Calculated properties

- HfSSe (P1̄), substitutional Cl on the S site, 1 in 12: PET-MAD-S 1.6+D3(BJ) (machine-learned potential) substitution energy -0.57 eV
- rhombohedral graphite (C) (R-3m), Li substituting for C, 1 in 50: rMS-RPBEl (remark: doubtful: it includes the strain energy of another functional's geometry) substitution energy 6.57 eV
- La₃CSb (P6₃/mmc), substitutional Bi on the Sb site, 1 in 6: r2SCAN+rVV10 substitution energy 0.36 eV
- Rb₂LiAsO₄ (Cmc2₁), substitutional F on the O site (site 3 of 3), 1 in 24: r²SCAN (remark: doubtful: the cell isn't fully relaxed) substitution energy 0.12 eV
- Nb₃Au₂ (I4/mmm), substitutional Pt on the Nb site (next to 2 Au and 12 Nb), 1 in 15: r²SCAN substitution energy 0.07 eV
- HfPd₉Sn₂ (P4/mmm), substitutional Al on the Sn site, 1 in 4: WC (remark: doubtful: it includes the strain energy of another functional's geometry) substitution energy -0.54 eV
- Ta₃Al₂C (P4₁32), substitutional Ni on the Al site, 1 in 16: r²SCAN (remark: doubtful) substitution energy -0.49 eV
- PbSnSSe (Cm), Te substituting for Se (next to 2 Pb and 3 Sn), 1 in 6: rVV10 substitution energy 0.54 eV
- Sc₂H₂ClBr₃ (P3m1), substitutional Se on the Br site (site 3 of 3), 1 in 12: HSE06+D3(BJ) (remark: doubtful: it includes the strain energy of another functional's geometry) substitution energy 2.80 eV
- MnPdCu4 (F-43m), Re substituting for Mn, 1 in 4: PET-OMat-S (machine-learned potential) substitution energy 1.69 eV
- K2CdP2O7 (C2/c), F substituting for O (site 3 of 4), 1 in 14: r²SCAN substitution energy 1.92 eV
- Ta₄W₃ (R3̄m), substitutional Hf on the Ta site (next to 4 Ta and 4 W), 1 in 16: TM (remark: doubtful: it includes the strain energy of another functional's geometry) substitution energy 0.55 eV